With RPBE ΔSCF on r2SCAN+rVV10 geometries, we obtain for a surface Cu atom (bonded to 9 Cu, and to B of the adsorbate; 0.1 Å above the adsorbate-free surface's top heavy atom; one of 3 alike) beside reacted BBr3 (split into BBr2 (on Cu) and Br (on Cu)) on clean (111) surface of copper (coverage 1.14 per nm²) (remark: its lab check passed, but had no case like this; other products may be lower) a core-level Cu 2p3/2 binding energy (from the Fermi level, calibrated to one measured line) of 932.83 eV and a core-level Cu 2p3/2 binding-energy shift (relative to the substrate's own line) of 0.02 eV.